Simulation summary

An O atom (bonded to 2 In and 1 Ga; 3.77 Å from the defect) at an O vacancy (charge 0; the missing O was bonded to 1 In, 1 Ga and 1 Zn; nearest metals In at 1.4 Å, Ga at 1.4 Å, Zn at 2.6 Å, Zn at 3.4 Å and Zn at 3.5 Å) in low-density a-InGaZnO4 model with ρ = 5.24 g·cm⁻³ was studied in LAK on r2SCAN geometries (remark: such values missed their lab check; a learned potential made the glass), where its oxygen-17 quadrupolar coupling C_Q equals 4.96 MHz.